Calculated properties

Within SOGGA11, Pb3Sn2CdTe6 (C2/m) is found to have a cell volume per atom of 31.5 Å³/atom.
trigonal CdIn₆Ba₂ (P3̄m1, trigonal) was studied in WC, where its cell volume per atom equals 28.8 Å³/atom.
NbNiSi (Imm2) was studied in SevenNet-0 (machine-learned potential), where its cell volume per atom equals 13.8 Å³/atom.
Within r²SCAN, cubic ZnNiC₆N₆ (Fm3̄m, cubic) is found to have a cell volume per atom of 19.4 Å³/atom.